DFT results

Ti₃Fe₂Zn [P4/mmm, no. 123], at 2.5 GPa by DFT (PBEsol) -> density of states N(E) averaged over approximately EF ± 0.2 eV 0.486 states/eV per atom
Hf₅GeN₈ [R3̄m, no. 166] by SevenNet-0 (machine-learned potential) -> compression modulus 206 GPa
ordered Mg₀.₂₅Cd₀.₅Hg₀.₂₅S [Pm, no. 6] by r2SCAN+D4 -> frequency of the lowest Γ-point optical mode (negative values denote imaginary frequencies) 27.85 1/cm, mean electronic dielectric constant ε∞ 5.465, static refractive index n(0) averaged over directions 2.338
InHBr [C2/m] by PET-OMat-S (machine-learned potential) -> V/N 34.3 A^3/atom